First-principles data

A Pb-on-Sn substitution (site 2 of 2) in trigonal ZrTiSn$_2$Se$_8$ (space group P3m1) (1 in 6) was studied in r2SCAN+D3(BJ), where its lattice constant a equals 3.765 Å, its lattice constant c equals 24.62 Å, its mean distance from the doped site to its 6 nearest neighbours equals 2.776 Å and its change in volume per atom equals 0.499 %.

hexagonal La$_3$Pt$_2$AuIn$_3$ (space group P$\bar{6}$2m) was studied in r²SCAN, where its lattice constant a equals 7.774 Å, its lattice constant c equals 4.198 Å, its density equals 10.19 g/cm³, its mean distance to the nearest neighbour equals 2.979 Å and its mean distance from Au to its 6 nearest neighbours equals 2.870 Å.

Within PBEsol, tetragonal PtNi$_2$ (space group I4$_1$/amd) is found to have a lattice constant a of 3.631 Å, a lattice constant c of 21.97 Å, a density of 14.33 g/cm³, a mean distance to the nearest neighbour of 2.538 Å and a shortest distance between two atoms of 2.533 Å.

Within r2SCAN+D3(BJ), a Sn-on-Ti substitution in orthorhombic TiBrI$_2$ (space group Amm2) (1 in 8) is found to have a lattice constant a of 6.526 Å, a lattice constant b of 11.99 Å, a lattice constant c of 7.110 Å, a mean distance from the doped site to its 7 nearest neighbours of 3.093 Å and a change in volume per atom of 3.559 %.

Within r²SCAN, a Pd-on-Ru substitution in cubic NbRuNiAl (space group F$\bar{4}$3m) (1 in 8) is found to have a lattice constant a of 6.090 Å, a mean distance from the doped site to its 8 nearest neighbours of 2.652 Å and a change in volume per atom of 0.517 %.

A Ba-on-Sr substitution in hexagonal Sr$_2$PdCuAs$_2$ (space group P$\bar{6}$m2) (1 in 8) was studied in r²SCAN, where its lattice constant a equals 4.273 Å, its lattice constant c equals 8.895 Å, its mean distance from the doped site to its 12 nearest neighbours equals 3.357 Å and its change in volume per atom equals 1.513 %.

AlB2-type MoB$_2$ was studied in r²SCAN, where its lattice constant a equals 3.017 Å and its lattice constant c equals 3.323 Å. Experimentally, it has a = 3.037, c = 3.058 Å (AlB2 type).

rhombohedral MgHf$_2$Pt$_4$Zn (space group R$\bar{3}$m) was studied in r²SCAN, where its lattice constant a equals 4.552 Å, its lattice constant c equals 22.26 Å, its density equals 15.30 g/cm³, its mean distance to the nearest neighbour equals 2.770 Å and its shortest distance between two atoms equals 2.763 Å.

Within r²SCAN, a Hf-on-Zr substitution (7-fold site) in monoclinic Zr$_3$CoSi$_3$ (space group C2/m) (1 in 18) is found to have a lattice constant a of 9.944 Å, a lattice constant b of 3.840 Å, a lattice constant c of 12.81 Å, a mean distance from the doped site to its 7 nearest neighbours of 2.813 Å and a change in volume per atom of -0.209 %.

Within r²SCAN, Ti3Pt2NiSi3 (space group P3m1) is found to have a lattice constant a of 4.078 Å and a lattice constant c of 9.997 Å.

NiCo2Ge2 (space group Pmma) was studied in PBEsol, where its lattice constant a equals 4.906 Å, its lattice constant b equals 3.766 Å and its lattice constant c equals 6.569 Å.

Within r²SCAN, Sb substituting for P (next to 2 Co, 1 Fe and 1 P) in FeCoP4 (space group P2/m) (1 in 16) is found to have a lattice constant a of 4.911 Å, a lattice constant b of 2.856 Å, a lattice constant c of 5.654 Å, a mean distance from the doped site to its 4 nearest neighbours of 2.447 Å and a change in volume per atom of 3.149 %.

Within r²SCAN, F substituting for C (next to 6 W) in Ti2W3C2N3 (space group P3m1) (1 in 8) is found to have a lattice constant a of 2.903 Å, a lattice constant c of 14.18 Å and a change in volume per atom of 1.139 %.

Within r²SCAN, HfNbCuSi2 (space group C2/m) is found to have a lattice constant a of 9.676 Å, a lattice constant b of 3.800 Å and a lattice constant c of 9.351 Å.

Within r²SCAN, an Au-on-Ga substitution (4-fold site) in tetragonal Sr$_2$ZnGa$_3$Al$_4$ (space group P$\bar{4}$m2) (1 in 12) is found to have a lattice constant a of 4.346 Å, a lattice constant c of 11.09 Å, a mean distance from the doped site to its 4 nearest neighbours of 2.560 Å and a change in volume per atom of -0.141 %.

Within r2SCAN+D3(BJ), a Sb-on-Sn substitution in tetragonal SnO (6.25% Sb) is found to have a lattice constant a of 3.789 Å, a lattice constant c of 4.683 Å, a mean distance from the doped site to its 4 nearest neighbours of 2.103 Å and a change in volume per atom of -2.355 %.

Within HSE06, tetragonal Sr$_4$SbTe$_2$Cl (space group I4/mmm) is found to have a lattice constant a of 6.596 Å, a lattice constant c of 13.38 Å, a density of 4.351 g/cm³, a mean distance to the nearest neighbour of 3.273 Å and a shortest distance between two atoms of 3.230 Å.

Within r²SCAN, a Ga-on-B substitution in tetragonal W$_2$B (space group I4/mcm) (1 in 8) is found to have a lattice constant a of 5.634 Å, a lattice constant c of 4.775 Å, a mean distance from the doped site to its 10 nearest neighbours of 2.480 Å and a change in volume per atom of 2.996 %.

Within r²SCAN, tetragonal Zr$_2$Si (space group I4/mcm) is found to have a lattice constant a of 6.632 Å and a lattice constant c of 5.293 Å. In the lab, it shows a = 6.568 Å (CuAl2 type).

Zn substituting for Ga (3-fold site) in BaMg2Ga6 (space group Immm) (1 in 24) was studied in r²SCAN, where its lattice constant a equals 4.326 Å, its lattice constant b equals 7.647 Å, its lattice constant c equals 11.96 Å, its mean distance from the doped site to its 3 nearest neighbours equals 2.483 Å and its change in volume per atom equals -0.126 %.

Within PBEsol, hexagonal Y$_2$Fe$_3$Si (space group P6$_3$/mmc) is found to have a lattice constant a of 5.096 Å, a lattice constant c of 8.144 Å, a density of 6.772 g/cm³, a mean distance to the nearest neighbour of 2.657 Å and a shortest distance between two atoms of 2.511 Å.

Within r²SCAN, a N-on-C substitution (next to 4 W) in trigonal W$_2$TiSiC$_4$ (space group P3m1) (1 in 16) is found to have a lattice constant a of 3.203 Å, a lattice constant c of 10.97 Å, a mean distance from the doped site to its 4 nearest neighbours of 2.012 Å and a change in volume per atom of -0.341 %.

A P-on-O substitution (site 2 of 3) in orthorhombic LaBiAl$_2$O$_6$ (space group Imm2) (2.78% P) was studied in r²SCAN, where its lattice constant a equals 5.395 Å, its lattice constant b equals 7.680 Å, its lattice constant c equals 5.426 Å, its mean distance from the doped site to its 2 nearest neighbours equals 2.246 Å and its change in volume per atom equals 2.229 %.

Within r²SCAN, rhombohedral MoIr$_3$O$_8$ (space group R$\bar{3}$) is found to have a lattice constant a of 6.951 Å and a lattice constant c of 8.526 Å.